formula  symmetry  case  method  formation energy [eV]
Mn2InTaO6  R3  neutral Ta_In, 40-atom cell, from the pure elements  r²SCAN+rVV10  -0.5
Hf3NbMo2N6  R3  neutral V_Hf (site 1 of 3), 48-atom cell, from the pure elements  GGA-PBEsol  4.4